Calculated properties

With DFT (PBEsol), we obtain for PtCu intermetallic (space group Pm-3m, cubic) (remark: without LO-TO splitting) an ω_max(Γ) of 220 cm-1.
With HSE06 hybrid DFT, we obtain for Au5Pt3 intermetallic (space group P4/mmm, tetragonal) (remark: without LO-TO splitting) an ω_max(Γ) of 165 cm-1.
With PET-OMat-S (machine-learned potential), we obtain for ZrNbAl4 intermetallic (space group F-43m, cubic) (+1% biaxial strain in the (001) plane) (remark: without LO-TO splitting) an ω_max(Γ) of 494 cm-1.
Calculations on Ti4Pt intermetallic (space group R-3m, rhombohedral) (on the lattice of V4Pt) with PET-OMat-S (machine-learned potential) (remark: without LO-TO splitting) yield an ω_max(Γ) of 322 cm-1.
Calculations on half-Heusler TiIrAs with DFT (PBEsol) (remark: without LO-TO splitting) yield an ω_max(Γ) of 256 cm-1.
With r2SCAN meta-GGA, we obtain for KNCO (space group R3m) (remark: without LO-TO splitting) an ω_max(Γ) of 2267 cm-1.
With PET-OMAD-S (machine-learned potential), we obtain for Sr2IrH5 (strontium iridium hydride) (space group I4mm, tetragonal) (+1.2% uniaxial strain along [001]) (remark: without LO-TO splitting) an ω_max(Γ) of 1923 cm-1.
With r2SCAN meta-GGA, we obtain for ordered AlP0.5As0.5 (space group R-3m, rhombohedral) (remark: without LO-TO splitting) an ω_max(Γ) of 427 cm-1.
With r2SCAN meta-GGA, we obtain for In2GaAl2N5 (space group I-4m2) (remark: without LO-TO splitting) an ω_max(Γ) of 737 cm-1.
With DFT (PBEsol), we obtain for tetragonal SrHfO3 (space group I4/mcm) (+1% biaxial strain in the (001) plane) (remark: without LO-TO splitting) an ω_max(Γ) of 812 cm-1.
Calculations on Li2IrSb (lithium iridium antimonide) (space group F-43m, cubic) with rev-vdW-DF2 (remark: without LO-TO splitting) yield an ω_max(Γ) of 385 cm-1.
Calculations on Ta2NbVN4 (tantalum niobium vanadium nitride) (space group P4mm, tetragonal) with DFT (PBEsol) (remark: not the ground state; doubtful; without LO-TO splitting) yield an ω_max(Γ) of 660 cm-1.
With rev-vdW-DF2, we obtain for hexagonal WC (+0.8% uniaxial strain along [0001]) (remark: without LO-TO splitting) an ω_max(Γ) of 606 cm-1.
With GAM, we obtain for ordered In0.25Ga0.25Al0.5N (space group Pmm2, orthorhombic) (remark: without LO-TO splitting) an ω_max(Γ) of 668 cm-1.
With r2SCAN meta-GGA, we obtain for Mg4Hg2Se2TeS3 (space group C2, monoclinic) (remark: without LO-TO splitting) an ω_max(Γ) of 332 cm-1.
Calculations on MgBi2Te4 (magnesium bismuth telluride) (space group R-3m, rhombohedral) with PET-MAD-S 1.6+D3(BJ) (machine-learned potential) (remark: without LO-TO splitting) yield an ω_max(Γ) of 215 cm-1.
With MACE-MPA-0 (machine-learned potential), we obtain for ordered Mg0.25Hg0.25Zn0.5S (space group R3m, rhombohedral) (remark: without LO-TO splitting) an ω_max(Γ) of 355 cm-1.
With r2SCAN meta-GGA, we obtain for Ba2AgCuTe2F2 (space group P-4m2) (remark: without LO-TO splitting) an ω_max(Γ) of 245 cm-1.
With PET-MAD-S 1.6 (machine-learned potential), we obtain for Pb4ZnS4Te (space group Imm2, orthorhombic) (remark: without LO-TO splitting) an ω_max(Γ) of 268 cm-1.
With DFT (PBEsol), we obtain for TiMoGeSi3 (space group C2, monoclinic) (remark: without LO-TO splitting) an ω_max(Γ) of 426 cm-1.
Calculations on Ti2CuGe (titanium copper germanide) (space group P4/mmm, tetragonal) (+1% biaxial strain in the (001) plane) with optB88-vdW (remark: without LO-TO splitting) yield an ω_max(Γ) of 296 cm-1.
With DFT (PBEsol), we obtain for GaZn2Ge (gallium zinc germanide) (space group R3m, rhombohedral) (remark: without LO-TO splitting) an ω_max(Γ) of 183 cm-1.
With r2SCAN meta-GGA, we obtain for K2MgTiTe4 (potassium magnesium titanium telluride) (space group I-42m, tetragonal) (remark: without LO-TO splitting) an ω_max(Γ) of 291 cm-1.
With HSE06 hybrid DFT, we obtain for RaNiBr6 (radium nickel bromide) (space group R-3m, rhombohedral) (on the lattice of RaPdBr6) (remark: without LO-TO splitting) an ω_max(Γ) of 280 cm-1.
With HSE06 hybrid DFT, we obtain for HfTeH2 (space group Pmn21, orthorhombic) (remark: without LO-TO splitting) an ω_max(Γ) of 1340 cm-1.
With MACE-MPA-0 (machine-learned potential), we obtain for CaBi2ZrO6 (calcium bismuth zirconium oxide) (space group R3, rhombohedral) (remark: without LO-TO splitting) an ω_max(Γ) of 606 cm-1.
With HSE06 hybrid DFT, we obtain for ordered Zr2.5Ti0.5Sn (space group I4/mmm, tetragonal) (+4.5% shear strain between [001] and [110]) (remark: without LO-TO splitting) an ω_max(Γ) of 206 cm-1.
Calculations on TiW2Sb (titanium tungsten antimonide) (space group P42/mmc, tetragonal) with DFT (PBEsol) (remark: without LO-TO splitting) yield an ω_max(Γ) of 346 cm-1.
With DFT (PBEsol), we obtain for ordered La2TiMg0.5Zn0.5N (space group I4/mmm, tetragonal) (remark: without LO-TO splitting) an ω_max(Γ) of 610 cm-1.
With DFT (PBEsol), we obtain for BAl2P2As (space group I-4m2) (remark: without LO-TO splitting) an ω_max(Γ) of 629 cm-1.
With PET-MAD-S 1.6 (machine-learned potential), we obtain for CaAlF6 (space group Fm-3m) (-0.75% uniaxial strain along [111]) (remark: without LO-TO splitting) an ω_max(Γ) of 604 cm-1.
With rVV10, we obtain for HfSSe (space group C2/m, monoclinic) (remark: without LO-TO splitting) an ω_max(Γ) of 299 cm-1.